1. clean Ir(111), C atom (bonded to H, 2 C and Ru; one of 7 alike) of intact adsorbed Ru(EtCp)2, adsorbate coverage of 0.98 per nm²: PBEsol ΔSCF on r2SCAN+rVV10 geometries (remark: not checked against measurements; partly dissociated, with a bond stretched by over 18%; at best metastable, as a reacted form is lower) core-level C 1s binding-energy shift (relative to C bonded to H, 2 C and Ru in gaseous Ru(EtCp)2, a mean over 7 such atoms, after adding the adsorbate-free surface's work function) 0.42 eV
2. a Ga dangling bond (backed by three N) with added H near the interface of HfO2 on GaN(0001), 0.7 Å into the GaN from interface 1, the Ga face, (0001), of GaN against HfO2: DFT-r2SCAN (remark: one site in one model; this method missed its lab check) gallium-hydrogen bond length, charge state 0 1.553 Å, harmonic Ga-H stretch frequency at charge 0 1953 cm^-1, anharmonic ν(Ga-H), q = 0 1891 cm^-1, harmonic Ga–D stretching frequency, charge state 0 1392 cm^-1, Ga-D stretch frequency including anharmonicity, defect charge 0 1360 cm^-1
3. beta-Ga₂O₃, Br(O) defect, orientation-averaged, +1 charge state, three-coordinate oxygen site bonded to two octahedral gallium atoms, without scattering by free carriers: r2SCAN + T-matrix and Boltzmann transport (remark: this method missed its lab check on dopants that give free carriers; the defect's scattering is probably a little low) lattice thermal conductivity κ_L (300 K, 1e17 defects/cm³) 18.7 W m-1 K-1, κ_L at 300 K with 1 × 10¹⁸ defects/cm³ 18.7 W m-1 K-1, phonon contribution to the thermal conductivity at 300 K with 1 × 10¹⁹ defects per cm³ 18.2 W m-1 K-1, k_ph (300 K, defect conc. 1e20 cm⁻³) 15.2 W m-1 K-1, κ_L at 300 K with 1 × 10²¹ defects/cm³ 8.64 W m-1 K-1
4. ordered AlSb₀.₁₂₅As₀.₈₇₅ (F-43m), Te(Sb) defect, ordered alloy: HSE06 + a hydrogenic model with r2SCAN's band mass (remark: this method missed its lab check) donor level (+/0) above E_v 1.63 eV, donor ionization energy (+/0) 0.03 eV
5. elementary step N₂H₄* → NH₂NH* + H* on F-covered Mo(321) with 10.8 preadsorbed F atoms per nm², 1.11 nm² of surface per periodic cell: r2SCAN+rVV10//rev-vdW-DF2 (remark: the same calculation in rev-vdW-DF2 missed its lab check on clean surfaces' barriers; any barrier to entering the layer is left out) E_TS relative to the gas-phase reactant -0.66 eV
6. gaseous InMe(CF3), name: methyl(trifluoromethyl)indium: G0W0@ωB97X-D3(BJ)//ωB97X-D3(BJ) (remark: not checked against measurements) BE of occupied level 7 (levels counted from the highest, degeneracies grouped) 14.5 eV, BE of occupied level 8 (levels counted from the highest, degeneracies grouped) 14.5 eV, BE of occupied level 9 (levels counted from the highest, degeneracies grouped) 15.0 eV, BE of occupied level 10 (levels counted from the highest, degeneracies grouped) 16.1 eV, BE of occupied level 11 (levels counted from the highest, degeneracies grouped) 18.3 eV, BE of occupied level 12 (levels counted from the highest, degeneracies grouped) 19.2 eV
7. initially bare Ag(100), after adsorbing 18.1 O per nm², 1.33 nm² cell: r2SCAN+rVV10 (remark: a rebuilt layer, which a real surface needn't reach; from a provisional projection; the slab may be too thin) initial mean ICOHP of intact Ag–Ag backbonds, surface Ag later bonded to 2 added O -0.60 eV, post-modification mean ICOHP of surviving Ag-Ag back bonds at surface Ag bonded to 2 added O -0.31 eV
8. Ge(100)-(2×1), with one F on each dimer atom, etch step (*Ge)2(*GeF)GeF + H2O(g) → (*Ge)2(*GeF)Ge(OH) + HF(g) (H2O replacing F), 1.28 nm² cell: transition-state theory on HSE06-D3(BJ)//r2SCAN+rVV10 with a ωB97M-V cluster correction (remark: r2SCAN+rVV10 missed its lab check on barriers; the products lie above the transition state) common logarithm of the rate in s⁻¹ per empty site for crossing the barrier from the gas at 1 Torr and 250 °C 0.3, common logarithm of the rate in s⁻¹ per empty site for crossing the barrier from the gas at 1 Torr and 600 °C 1.0, log10 k (k in s⁻¹, reaction from the adsorbed state, 25 °C) -0.9, log10 k (k in s⁻¹, reaction from the adsorbed state, 250 °C) 4.6, log10 k (k in s⁻¹, reaction from the adsorbed state, 600 °C) 7.4